Simulation summary

According to HSE06, W2S3Se [Pmc21, No. 26] (remark: doubtful: it includes the strain energy of another functional's geometry) has a total energy with respect to the Pmn21-ordered phase of -0.669 meV per atom. At the PBE+D3(BJ) level, Cd3S2Se [P3m1, No. 156] (remark: doubtful: it includes the strain energy of another functional's geometry) shows a ΔEf of -0.66 eV per atom.